First-principles data

| crystal | case | functional | shortest Ti–S separation, defect charge +4 [Å] | shortest Ti–S separation, defect charge +3 [Å] | shortest Ti–S separation, defect charge +2 [Å] |
|---|---|---|---|---|---|
| zinc-blende cadmium sulphide | Ti$_\text{i}$ center | r²SCAN | 2.29 | 2.38 | 2.48 |